DFT results

amorphous InGaZnO<sub>4</sub> cooled from the melt at 3 K/ps, O atom (bonded to 3 In and 1 Ga at 1.85 to 2.29 Å), undefected host, quenched structure no. 5 by r2SCAN (remark: such values missed their lab check; a learned potential made the glass) → ¹⁷O QCC (C_Q) 3.00 MHz, asymmetry parameter η of the electric field gradient tensor 0.75